Simulation summary

| formula | symmetry | theory | remark | mixing energy relative to Ba2Zn2PSbO and Ba2Zn2PBiO in the Cm structure [meV/atom] |
|---|---|---|---|---|
| Ba4Zn4P2BiSbO2 | P1 | B3LYP | doubtful: it includes the strain energy of another functional's geometry | 0.310 |